Computed values

| Compound | Symmetry | Case | Theory | Remark | Result |
|---|---|---|---|---|---|
| monoclinic (P21/c) ZrO2 with Si on 6.25% of the cation sites and uncompensated vacancies on 3.12% of the O sites | - | stress-free, one quasi-random Zr30Si2O62 cell | r2SCAN+rVV10 | not checked against measurements | Hill bulk modulus 196 GPa; Hill shear modulus 84 GPa |
| SiO2 on Si0.75Ge0.25(001) strained to Si | - | Si vacancy (charge 0; 4.8 Å into the Si0.75Ge0.25 from the interface; nearest its centre are Si at 2.0 Å, Si at 2.0 Å and Ge at 2.0 Å) in a stack | PBEsol on HSE06 geometries | atoms' shifts narrowly missed their lab check; one small model of the interface; the alloy is an ordered stand-in | initial-state Si 2p binding-energy shift caused by the defect (one atom 2.0 Å from the defect's centre, the lower in value of 2 sorts there) 0.41 eV; initial-state Si 2p binding-energy shift caused by the defect (one atom 2.0 Å from the defect's centre, the higher in value of 2 sorts there) 0.60 eV; initial-state Ge 2p binding-energy shift caused by the defect (one atom 2.0 Å from the defect's centre) 0.08 eV; initial-state Si 2p binding-energy shift caused by the defect (one atom 2.1 Å from the defect's centre) 0.49 eV; initial-state Si 2p binding-energy shift caused by the defect (one atom 3.3 Å from the defect's centre) 0.29 eV; initial-state Si 2p binding-energy shift caused by the defect (mean over 2 atoms 3.5 Å from the defect's centre) 0.24 eV |
| decomposition of surface-bound COOH to CO2* and H* on Ru/Si-terminated CsCl-type RuSi (110) | - | - | rev-vdW-DF2 | this method missed its lab check | activation barrier from the adsorbed reactant 1.05 eV |
| atomic O adsorbed on bare anatase TiO2(001) | - | coverage 0.78 per nm² | r2SCAN+rVV10 | the real surface's reconstruction is left out; a bond of the surface opens | shortest bond from adsorbate O to surface Ti 1.82 Å; shortest bond from adsorbate O to surface O 1.38 Å |
| the gas-phase reaction Bi(OtBu)3 → Bi(OH)(OtBu)2 + Me2C=CH2 | - | - | transition-state theory on PBE0-D3(BJ) | not checked against measurements | log10 of the high-pressure rate constant in s⁻¹ (200 °C) -11.1; log10 of the high-pressure rate constant in s⁻¹ (300 °C) -6.7; log10 of the high-pressure rate constant in s⁻¹ (400 °C) -3.6 |
| gas-phase reaction Rh(C5Me5)(cod) + H2 → RhH(cod) + C5Me5H | - | cod: 1,5-cyclooctadiene | transition-state theory on ωB97M(2)//PBE0-D3(BJ) | not checked against measurements; the saddle lies below the separated products; far from the other functionals; oxidative addition wasn't searched | log10 of the rate per molecule in s⁻¹ under 100 Pa of the co-reactant (200 °C) -17.8; log10 of the rate per molecule in s⁻¹ under 100 Pa of the co-reactant (300 °C) -14.1; log10 of the rate per molecule in s⁻¹ under 100 Pa of the co-reactant (400 °C) -11.5 |
| gas-phase dissociation MnMe(CO)2⁻ → Mn(CO)2 + CH3⁻ | - | - | ωB97M-V//ωB97X-D3(BJ) | not checked against measurements; spin-contaminated | dissociation energy at 0 K 3.59 eV |
| surface decomposition of CH3C(CH3)NCCH2* to CH3C(CH2)NCCH2* + H* on the Si termination of CoSi2(111) | - | - | optB88-vdW//rev-vdW-DF2 | the same calculation in rev-vdW-DF2 missed its lab check | activation barrier from the adsorbed reactant 0.84 eV |
| monoclinic ZrHfO4 | Pc | oxygen-tungsten pair (O_i–W_Hf), polar orthorhombic, layer-by-layer Hf/Zr ordering on (001), defect charge +2, O site (nearest neighbors: 2 Zr at 2.04–2.16 Å, 1 Hf at 2.13 Å) | r2SCAN | - | Bader charge of Zr (one atom 2.7 Å from the defect's centre) 2.67 e; Bader charge of Zr (one atom 2.9 Å from the defect's centre) 2.67 e; Bader charge of O (one atom 3.1 Å from the defect's centre) -1.22 e; Bader charge of O (one atom 3.2 Å from the defect's centre) -1.31 e; Bader charge of O (one atom 3.3 Å from the defect's centre, the lower in value of 2 sorts there) -1.34 e; Bader charge of O (one atom 3.3 Å from the defect's centre, the higher in value of 2 sorts there) -1.27 e |
| Si-Si bond cleavage in Si(SiH3)2(OH)-SiH3 (a cluster model of silicon) by HF2⁻ in aqueous solution | - | 3 additional explicit H₂O, etchant at 1 mol L⁻¹, associative reaction path | B3LYP-D4/C-PCM | this method missed its lab check; rough, as its top isn't a saddle | Gibbs energy rise at 25 °C (between the two points that set ωB97M-V's barrier) 95.4 kJ/mol |
| hexagonal Sn3Zr5 | P63/mcm | cell and coordinates from the r²SCAN meta-GGA | HSE06 | - | mean Fermi velocity 4.28 ×10⁵ m/s |
| dried a-SiO2 slab with a free OH coverage of 1.4 nm⁻² and strained Si exposed at the surface | - | N atom (in C9H17N2Zr; bonded to 2 C and Zr; N-C 1.44 to 1.45 Å, N-Zr 2.05 Å) of reacted ZrCp(NMe2)3 (split into C9H17N2Zr (on O) and C2H6N (on Si)), coverage = 0.69/nm2 | PBEsol ΔSCF on r2SCAN+rVV10 geometries | its lab check passed, but had no case like this; one small patch, and a learned potential made the glass; the surface is metastable, as it has a lower form; other products may be lower | core-level N 1s binding energy (from the vacuum level of the adsorbate-free surface, calibrated to one measured line) 403.08 eV |